Computed values

Task: estimate the r2SCAN-D4//PBE0-D3(BJ) result for the gas-phase reaction ZnMe2 + H2O → ZnMe(OH) + CH4 (remark: not checked against measurements; the barrier from the reactants' complex may be much higher).
Answer: one-step enthalpic barrier at 298 K, measured from the isolated reactants 63.0 kJ/mol